ZnHf₃O (Cmcm), In dopant on a Zn site (InZn), sublattice concentration 1/6 | r2SCAN+rVV10 | substitution energy 0.44 eV
Sr4SnO6 (R-3c), Pb substituting for Sn, 1 in 4 | r2SCAN | substitution energy 2.70 eV
Y₄AsP₂Se (P2/m), Te dopant on a Se site (TeSe), sublattice concentration 1/4 | GAM (remark: doubtful: it includes the strain energy of another functional's geometry) | substitution energy 1.21 eV
L12 Pd3Sn (Pm-3m), Ca substituting for Pd, 1 in 24 | r2SCAN+D3(BJ)-ATM (remark: doubtful) | substitution energy 0.08 eV